First-principles data

LN-type zinc metastannate by PET-OMAD-S+D3(BJ) (machine-learned potential) → volume per atom 11 A^3/atom
Au4SnSb [P4/mmm] by DFT-r2SCAN → volume per atom 20 A^3/atom